First-principles data

Nb2TiVSi4 (#25), +2.4% uniaxial strain along [100]
functional: PBEsol
volume per atom: 14.6 A^3/atom

ordered ZrSi0.5Ge1.5N4 (#8)
functional: PBEsol
volume per atom: 11.0 A^3/atom